trigonal VMoSe₃Te in P3m1, no. 156; HSE06+D3(BJ); formation energy from the elements: -0.68 eV/atom
Sc2FeRuIn2 in Amm2; N12-SX (remark: doubtful: the k-points may have missed a band edge, or a crossing of bands); theoretical energy gap: 0.78 eV
monoclinic ordered CdPbP₁.₅Sb₀.₅ in C2, no. 5; LDA; formation energy from the elements: 0.10 eV/atom
AlTe in Fm-3m, -1.5% uniaxial strain along [001]; r2SCAN; mass density: 5.195 g/cm^3; mean distance to the closest neighbouring atom: 2.877 Å; shortest Al–neighbor distance in the first coordination shell: 2.877 Å; longest center-to-vertex distance in the Al coordination polyhedron: 2.930 Å; mean transverse normal strain: 0.338 %